{"formula": "zinc-blende InAs", "sg": "F-43m, no. 216", "case": "+0.75% uniaxial strain along [111]", "xc": "GFN1-xTB (tight binding)", "E_strained − E_unstrained [meV/atom]": 0.241, "uniaxial stress (tension positive) [GPa]": 0.394}
{"formula": "IrCo₃GeSi₃", "sg": "R3, no. 146", "case": "+2% uniaxial strain along [11-20]", "xc": "GGA-PBEsol", "E_strained − E_unstrained [meV/atom]": 3.479, "uniaxial stress (tension positive) [GPa]": 4.764}
{"formula": "Co₂GeSi₂", "sg": "I4/mmm, no. 139", "xc": "GGA-PBEsol", "calculated E_gap [eV]": 0.00}
{"formula": "CoAg", "sg": "P-6m2, no. 187", "xc": "LAK", "remark": "doubtful: it includes the strain energy of another functional's geometry", "ΔEf [eV/atom]": 0.50}
{"formula": "Ni₃O₄ spinel", "xc": "GGA-PBE", "mean atomic volume [Å³ per atom]": 9.7}
{"formula": "CsCo₂NbO₆", "sg": "Pmn2₁, no. 31", "xc": "PBE+U", "magnetic moment per atom [μB/atom]": 0.00}
{"formula": "half-Heusler TiPtGe", "xc": "AM05", "minimum optical phonon frequency ω_min at the Γ point (imaginary modes negative) [cm-1]": 193.4}
{"formula": "Sn₂SSe", "sg": "Pmn2₁, no. 31", "case": "-1% uniaxial strain along [001]", "xc": "vdW-DF-C09", "electron effective mass m* [mₑ]": 0.22}
{"formula": "ScAg₂", "sg": "I4/mmm, no. 139", "xc": "GGA-PBEsol", "electronic density of states near the Fermi level (within about 0.2 eV) [states/eV per atom]": 0.394, "Fermi velocity averaged over the Fermi surface [10⁵ m/s]": 5.187, "polarization-averaged intraband plasma energy [eV]": 4.374, "ab-plane unscreened plasma frequency [eV]": 4.501, "ωp ∥ c [eV]": 4.107, "orientation-averaged ρλ product [10⁻¹⁶ Ω m²]": 15.93}
{"formula": "Cu3Au-type Pt₃In", "case": "+1.6% biaxial strain in the (111) plane, other dimensions held", "xc": "GGA-PBEsol", "mean nearest-neighbour (NN) spacing [Å]": 2.838, "minimum first-shell coordination distance d_min of In [Å]": 2.838, "maximum first-shell bond length around indium [Å]": 2.868}
{"formula": "FeInO₃", "sg": "R32, no. 155", "xc": "AM05", "calculated E_gap [eV]": 0.69}
{"formula": "CuCr₄AlS₈", "sg": "F-43m, no. 216", "xc": "SevenNet-l3i5 (machine-learned potential)", "ΔEf [eV/atom]": -0.79}
{"formula": "MgZn2O3", "sg": "Cm", "xc": "GGA-PBEsol", "ΔEf [eV/atom]": -1.89}
{"formula": "Ge₃Si₃N₈", "sg": "P3, no. 143", "xc": "GGA-PBEsol", "remark": "doubtful", "ΔEf [eV/atom]": -0.65}
{"formula": "MnFeCoNi5", "sg": "Pmm2", "xc": "GGA-PBEsol", "electronic density of states near the Fermi level (within about 0.2 eV) [states/eV per atom]": 0.785, "degree of spin polarisation around EF [%]": -23.32, "maximum site-projected spin moment [Bohr magnetons]": 3.025}
{"formula": "Fe₃Co₆InAl₂", "sg": "Immm, no. 71", "case": "-2.4% biaxial strain in the (001) plane", "xc": "GGA-PBEsol", "electronic density of states near the Fermi level (within about 0.4 eV) [states/eV per atom]": 0.510, "degree of spin polarisation around EF [%]": -14.19, "maximum site-projected spin moment [Bohr magnetons]": 2.712, "mean in-plane stress (negative in compression) [GPa]": -10.97}